First-principles data

compound & case & functional & remark & reaction energy (from the free gas and the empty glass, negative if favourable) [eV] \\
\hline
a-C:H with 36 at.% H (modeled as C₉₆H₅₄) & reaction C=C + H2O → C(OH)-CH of one molecule with one C=C bond, 3-bond average, typical sites & PBE0-D3(BJ) on r²SCAN+rVV10 geometries & the same calculation in r2SCAN+rVV10 missed its lab check on reaction energies; the glass is a bond-switching model & 0.56 \\